Computed values

According to optB88-vdW//rev-vdW-DF2, Ru(tmm)(CO)3 adsorbed on Ru(0001) precovered with 7.5 NH per nm² (1.59 nm² cell, tmm: trimethylenemethane) (remark: the same calculation in rev-vdW-DF2 missed its lab check on clean surfaces; an adsorbed state may be short-lived) has a ΔE<sub>ads</sub> relative to the clean surface (positive = weaker adsorption) of 0.82 eV.